Compound; Space group; Case; Theory; Remark; Surface energy [J/m²]
AlBN2; Pmc21; (010) face, 15.0 Å thin film; PW91; doubtful: it includes the strain energy of another functional's geometry; 2.74
corundum-type indium oxide; R-3c; (0001) face, 9.7 Å thin film; PBE; doubtful: it includes the strain energy of another functional's geometry; 1.09
YNi2Si2; I4/mmm; (100) surface, 3.9 Å film; PBE; doubtful: it includes the strain energy of another functional's geometry; 1.78
MgCd2Zn3O6; C2; (100) face, 5.1 Å thin film; MACE-MPA-0 (machine-learned potential); -; 0.82
Li2AuNiO4; I-4m2; (100) face, 8.6 Å thin film; PW91; -; 0.31
In2GaP3; P3m1; (11-20) face, 6.1 Å thin film; optB88-vdW; doubtful: it includes the strain energy of another functional's geometry; 0.80
Mg2Sn2As3; R3m; (11-20) surface, 6.1 Å film; r2SCAN; doubtful: it includes the strain energy of another functional's geometry; 0.54
AlCu; C2/m; (100) face, 12.9 Å thin film; PET-OMat-S (machine-learned potential); -; 0.75
C54 TiSi2; Fddd; (001) surface, 12.8 Å film; PBEsol; -; 2.13
SrAlGe; P-6m2; (11-20) face, 10.8 Å thin film; r2SCAN; doubtful: it includes the strain energy of another functional's geometry; 0.85
Mn; Fm-3m; (001) surface, 14.0 Å film; r2SCAN; doubtful: it includes the strain energy of another functional's geometry; 3.66
PtNiGe; Pmmn; (100) face, 7.0 Å thin film; vdW-DF-C09; doubtful: it includes the strain energy of another functional's geometry; 1.77